| compound | symmetry | functional | lowest optical phonon at the zone centre (negative if imaginary) [cm⁻¹] | mean electronic relative permittivity | long-wavelength refractive index (mean over directions) |
|---|---|---|---|---|---|
| monoclinic NOSb | Cc | r2SCAN | 132.8 | 3.904 | 1.976 |